Calculated properties

initially bare Ag(111), after adsorbing 3.5 I per nm², reaction 1/2 I2(g) → I(surface), 0.86 nm² cell by rev-vdW-DF2//r²SCAN+rVV10 (remark: r2SCAN+rVV10 missed its lab check) => coverage-averaged reaction energy, 0 → this coverage -1.55 eV, avg. reaction energy, initial coverage 1.2 nm⁻², final coverage as stated -1.58 eV
Cl-substituted rutile TiO2(110) (initially bare, 7.8 O/nm² replaced, 2 Cl per O), reaction O(surface) + 2 HCl(g) → 2 Cl(surface) + H2O(g), 1.15 nm² cell by r²SCAN+rVV10 (remark: not checked against measurements; a rebuilt layer, which a real surface needn't reach; sensitive to the slab's thickness) => coverage-averaged reaction energy, 0 → this coverage -0.25 eV, avg. reaction energy, initial coverage 5.2 nm⁻², final coverage as stated 0.54 eV
initially bare a-Al2O3 with 14.4 HCl adsorbed per nm², reaction HCl(g) → HCl(surface, split or whole), 1.11 nm² cell by r²SCAN+rVV10 (remark: not checked against measurements; a rebuilt layer, which a real surface needn't reach; one patch of a glass that a learned potential made) => coverage-averaged reaction energy, 0 → this coverage -0.85 eV, avg. reaction energy, initial coverage 9.9 nm⁻², final coverage as stated -0.24 eV
Mo(110) + 0.5 ML O (2×1, 3-fold hollow) + 14.3 Cl(ads) per nm², reaction 1/2 Cl2(g) → Cl(surface), 1.12 nm² cell by RPBE//r²SCAN+rVV10 (remark: r2SCAN+rVV10 missed its lab check; a rebuilt layer, which a real surface needn't reach) => coverage-averaged reaction energy, 0 → this coverage -1.12 eV, avg. reaction energy, initial coverage 10.7 nm⁻², final coverage as stated -0.93 eV
NiAl(110) surface carrying 8.7 adsorbed fluorine atoms per nm², with no adsorbates beforehand, reaction 1/2 F2(g) → F(surface), 0.92 nm² cell by RPBE//r²SCAN+rVV10 (remark: r2SCAN+rVV10 missed its lab check; a rebuilt layer, which a real surface needn't reach) => coverage-averaged reaction energy, 0 → this coverage -3.81 eV, avg. reaction energy, initial coverage 4.3 nm⁻², final coverage as stated -4.03 eV
partially I-substituted Si(100)-(2×1):H (one H per dimer atom, 5.1 H nm⁻² exchanged for I), reaction H(surface) + HI(g) → I(surface) + H2(g), 1.18 nm² cell by r²SCAN+rVV10 (remark: this method missed its lab check on metals) => coverage-averaged reaction energy, 0 → this coverage -0.89 eV, avg. reaction energy, initial coverage 3.4 nm⁻², final coverage as stated -0.75 eV
rearranged F-containing amorphous HfO2 after adsorption of 6.7 HF/nm², reaction HF(g) → HF(surface, split or whole), 1.20 nm² cell by rev-vdW-DF2//r²SCAN+rVV10 (remark: not checked against measurements; a rebuilt layer, which a real surface needn't reach; one patch of a glass that a learned potential made) => coverage-averaged reaction energy, 0 → this coverage -1.12 eV, avg. reaction energy, initial coverage 5.0 nm⁻², final coverage as stated -1.04 eV
initially bare Si0.5Ge0.5(100), with buckled dimers (p(2×2)), after adsorbing 3.3 Br per nm², reaction HBr(g) → Br(surface) + 1/2 H2(g), 1.23 nm² cell by rev-vdW-DF2//r²SCAN+rVV10 (remark: r2SCAN+rVV10 missed its lab check on metals; one random arrangement of the alloy) => coverage-averaged reaction energy, 0 → this coverage -1.60 eV
fluorinated bixbyite In2O3(111) with a bridging F density of 3.4 nm⁻², after 2-for-1 replacement of 1.1 O nm⁻² by F, reaction O(surface) + 2 HF(g) → 2 F(surface) + H2O(g), 1.78 nm² cell by RPBE//r²SCAN+rVV10 (remark: not checked against measurements) => coverage-averaged reaction energy, 0 → this coverage -0.78 eV, avg. reaction energy, initial coverage 0.6 nm⁻², final coverage as stated -0.59 eV
hydroxylated (111) surface of bixbyite Y2O3 with 3.1 bridging OH groups per nm², following adsorption of 1.0 HF per nm², reaction HF(g) → HF(surface, split or whole), 1.94 nm² cell by HSE06//r²SCAN+rVV10 (remark: not checked against measurements) => coverage-averaged reaction energy, 0 → this coverage -2.11 eV, avg. reaction energy, initial coverage 0.5 nm⁻², final coverage as stated -2.00 eV
O/Ge(100), coverage 0.8 O nm⁻², adsorbed on the clean p(2×2) buckled-dimer reconstruction, reaction 1/2 O2(g) → O(surface), 1.28 nm² cell by HSE06//r²SCAN+rVV10 (remark: r2SCAN+rVV10 missed its lab check on metals; a rebuilt layer, which a real surface needn't reach) => coverage-averaged reaction energy, 0 → this coverage -2.27 eV
bare Al(110) following sulfur adsorption, 8.9 × 10¹⁴ cm⁻² S added, reaction 1/2 S2(g) → S(surface), 0.90 nm² cell by RPBE//r²SCAN+rVV10 (remark: r2SCAN+rVV10 missed its lab check; a rebuilt layer, which a real surface needn't reach) => coverage-averaged reaction energy, 0 → this coverage -2.14 eV, avg. reaction energy, initial coverage 6.7 nm⁻², final coverage as stated -1.85 eV